compound & case & functional & remark & result \\
\hline
amorphous InGaZnO4 with a low mass density of 5.53 g cm⁻³ & O atom (neighbours Ga at 1.86 Å (which has 4 O), Zn at 1.93 Å (4 O), In at 2.05 Å (5 O)), defect-free, quenched sample 3, 1 eV broadening, energy scale calibrated to ZnO's measured peak & LAK with a full core hole on r2SCAN geometries & such values missed their lab check; a learned potential made the glass & O K-edge absorption onset at a cross section of 0.25 Mb 531.91 eV; O K-edge XAS centroid (528–548 eV) 538.60 eV; oxygen K-edge absorption peak energy (1st of 2 peaks) 535.2 eV; O K-edge XAS peak position (peak 2 of 2) 539.8 eV \\
α-quartz SiO2(0001) surface with 9.7 geminal OH groups per nm² & etch step (*O)2SiF(OH) + HF(g) + NH3(g) → (*O)2SiF2 + H2O(g) + NH3(g) (HF replacing OH, with NH3 as the proton's relay), 1.44 nm² cell & r2SCAN+rVV10 & - & HOMO level of the slab before the etch step (E_vac = 0) -8.19 eV; lowest unoccupied level of the slab relative to the vacuum level before reaction -1.93 eV; top of the slab's occupied states relative to vacuum at the end of the step, with any evolved gas removed -8.17 eV; vacuum-aligned lowest unoccupied level of the product slab, free of gaseous products -1.95 eV \\
amorphous HfO2 surface with an OH density of 6.7 nm⁻² & reaction [C5H7O2]* + HfCp2Me2 → Me* + [C5H7O2]Hf(C5H5)2Me* (HfCp2Me2 = bis(cyclopentadienyl)dimethylhafnium) at a full inhibitor layer of acetylacetone (enol) (bound by Hacac + OH* → C5H7O2* + H2O; 3.3 per nm²), 1.19 nm² cell & ωB97M-V//r2SCAN+rVV10 & not checked against measurements; a product has no bond to the surface, and might desorb; one patch of a glass that a learned potential made & final-state energy with products adsorbed, relative to reactants at infinite separation -0.26 eV \\
clean ruthenium (0001) surface & HfCl4 adsorbed on a full inhibitor layer of hexafluoroacetylacetone (enol) (bound by Hhfac → C5HO2F6* + ½ H2; 2.5 per nm²), 1.57 nm² cell & transition-state theory on optB88-vdW//r2SCAN+rVV10 & not checked against measurements; with estimated vibrations & log10(k_des/s⁻¹) for molecular desorption at 150 °C 12.0; log10(k_des/s⁻¹) for molecular desorption at 250 °C 12.9 \\
SiH2Cl2 adsorbed on Si(111) with monolayer CH3 termination of the top Si atoms & coverage 0.87 per nm², intact & r2SCAN+rVV10 & not checked against measurements & ΔE_ads (negative means binding) -0.27 eV \\